Calculated properties

[r²SCAN] Ti6Ir7Al16 (Fm-3m) (remark: doubtful): average DOS within approximately ±0.4 eV of the Fermi level = 0.496 states/eV per atom
[HSE] orthorhombic perovskite lanthanum gallate: calculated largest gap near EF = 5.426 eV, calculated ε(lowest unoccupied) − ε(highest occupied) = 5.426 eV [lab value: band gap 4.4 eV (orthorhombic perovskite)]
[DFT-LDA] CaMnCl4, Ga substituting for Mn in a sheet, 1 in 6: ionization energy = 5.98 eV
[GGA-PBEsol] MgHf2C (R3m), (11-20) surface, 4.9 Å film: vacuum work function = 3.42 eV